Computed values

* NiAgO2 (C2/m): GGA-PBEsol unit cell dimension a 4.982 Å, length of lattice vector b 2.836 Å, crystal density 7.786 g/cm3, average nearest-neighbour interatomic distance 2.047 Å
* AuRuMo (I4mm): r²SCAN unit cell dimension a 3.279 Å, unit-cell parameter c 8.759 Å, crystal density 13.89 g/cm3, average nearest-neighbour interatomic distance 2.653 Å
* powellite (MoCaO4), -2% (001) biaxial strain: r²SCAN unit cell dimension a 5.122 Å, unit-cell parameter c 11.57 Å, crystal density 4.379 g/cm3, average nearest-neighbour interatomic distance 1.878 Å, minimum first-shell distance around Ca 2.405 Å, longest center-to-vertex distance in the Ca coordination polyhedron 2.452 Å [experiment: unstrained MoCaO4 (I41/a): a = 5.23, c = 11.44 Å, density 4.25 g/cm³]
* Zn2MgO3 (I-4m2), 5 GPa: r²SCAN unit cell dimension a 3.205 Å, unit-cell parameter c 13.39 Å, crystal density 4.906 g/cm3, average nearest-neighbour interatomic distance 1.948 Å, minimum first-shell distance around Zn 1.958 Å, longest center-to-vertex distance in the Zn coordination polyhedron 1.960 Å
* post-perovskite MgGeO3 (Cmcm), +0.5% biaxial strain in the (100) plane: r²SCAN unit cell dimension a 2.806 Å, length of lattice vector b 9.388 Å, unit-cell parameter c 6.965 Å, crystal density 5.245 g/cm3, average nearest-neighbour interatomic distance 1.933 Å, minimum first-shell distance around O 1.908 Å [experiment: unstrained MgGeO3 (ilmenite, R-3): density 4.97 g/cm³]
* chalcopyrite ZnGeN2, -0.5% (001) biaxial strain: r²SCAN unit cell dimension a 4.535 Å, unit-cell parameter c 8.803 Å, crystal density 6.092 g/cm3, average nearest-neighbour interatomic distance 1.906 Å, minimum first-shell distance around N 1.864 Å, longest center-to-vertex distance in the N coordination polyhedron 2.032 Å
* NaHSe (C2): GGA-PBEsol (remark: doubtful) unit cell dimension a 6.160 Å, length of lattice vector b 6.306 Å, conventional unit cell angle β 91.31 °
* Bi2In2Se5 (P-3m1): r²SCAN+D3(BJ) unit cell dimension a 4.163 Å, unit-cell parameter c 16.22 Å, crystal density 7.112 g/cm3, average nearest-neighbour interatomic distance 2.875 Å, minimum first-shell distance around Bi 2.846 Å, longest center-to-vertex distance in the Bi coordination polyhedron 3.109 Å
* ordered FrBa0.5Sr0.5F3 (Fm-3m), -1% (111) biaxial strain: HSE unit cell dimension a 9.873 Å, crystal density 5.420 g/cm3, average nearest-neighbour interatomic distance 2.623 Å, minimum first-shell distance around Fr 3.466 Å, longest center-to-vertex distance in the Fr coordination polyhedron 3.531 Å, strain along the (111) plane normal 1.173 %
* CdSr2Sb2 (Cmc2_1), ε_[001] = -1%, uniaxial: HSE unit cell dimension a 4.778 Å, length of lattice vector b 17.99 Å, unit-cell parameter c 7.887 Å, crystal density 5.204 g/cm3, average nearest-neighbour interatomic distance 3.066 Å, minimum first-shell distance around Sb 2.874 Å
* ordered Hg0.5Zn0.5Se (P3m1): r²SCAN unit cell dimension a 4.163 Å, unit-cell parameter c 13.87 Å, crystal density 6.764 g/cm3, average nearest-neighbour interatomic distance 2.530 Å
* AgNi3Co2 (P4/mmm), -1.5% (001) biaxial strain: r²SCAN unit cell dimension a 2.533 Å, unit-cell parameter c 10.87 Å, crystal density 9.563 g/cm3, average nearest-neighbour interatomic distance 2.447 Å, minimum first-shell distance around Ni 2.416 Å, longest center-to-vertex distance in the Ni coordination polyhedron 2.755 Å
* SrPb5Te6 (C2/m): r²SCAN unit cell dimension a 8.049 Å, length of lattice vector b 13.94 Å, unit-cell parameter c 8.046 Å, crystal density 7.372 g/cm3, average nearest-neighbour interatomic distance 3.262 Å, conventional unit cell angle β 109.5 °
* rock-salt ZrC (Fm-3m): r²SCAN unit cell dimension a 4.711 Å, crystal density 6.556 g/cm3, average nearest-neighbour interatomic distance 2.356 Å, average distance between C and its 6 nearest neighbours 2.356 Å [experiment: a = 4.683 Å (NaCl type, 296 K), density 6.73 g/cm³ (cubic, 293 K)]
* BiAuCa2 (Fm-3m): r²SCAN unit cell dimension a 7.585 Å, crystal density 7.400 g/cm3, average nearest-neighbour interatomic distance 3.284 Å
* YSc3O (Pm-3m), 0.5 GPa: GGA-PBEsol unit cell dimension a 4.561 Å, crystal density 4.198 g/cm3, average nearest-neighbour interatomic distance 2.469 Å, ⟨d⟩ from the Sc site to its 2 NNs 2.280 Å